DFT results

With optB86b-vdW on r2SCAN geometries, we obtain for Fe incorporated on the P sublattice (FeP) in MoP (P6̄m2, no. 187) (rich limits from the elemental reference phases or the onset of spontaneous vacancy formation, neglecting secondary compound phases) (remark: not checked against measurements) a defect formation energy of dissolved Fe, Mo-rich chemical potentials, bulk Fe reference of 1.79 eV and a defect formation energy of dissolved Fe, P-rich chemical potentials, bulk Fe reference of 3.16 eV.